{"compound": "MoAs2", "space_group": "C2/m, #12", "system": "substitutional Ta impurity at the Mo site, dopant: Ta, 8.33%", "method": "PBEsol", "electronic density of states near the Fermi level (within about 0.4 eV) [states/eV per atom]": 0.400}
{"compound": "Cd2ZnS3", "space_group": "C2, #5", "system": "(100)-oriented surface, film thickness 12.0 Å", "method": "PBE", "valence band maximum below the vacuum level [eV]": 6.03}
{"compound": "CdAs2", "space_group": "I4_122, #98", "system": "neutral Cd-on-As antisite defect, 24-atom supercell", "method": "r2SCAN", "mean outward NN displacement Δr around the defect [angstrom]": 0.264, "maximum change in position of a host atom [angstrom]": 0.346}
{"compound": "GaAl3PSb2As", "space_group": "Pm, #6", "method": "PBE", "crystal density [g/cm^3]": 3.998, "average nearest-neighbor distance ⟨dNN⟩ [angstrom]": 2.494, "unit-cell parameter a [angstrom]": 7.237, "b-axis lattice constant [angstrom]": 4.186, "c lattice constant [angstrom]": 7.266, "conventional unit-cell parameter β [deg]": 109.3}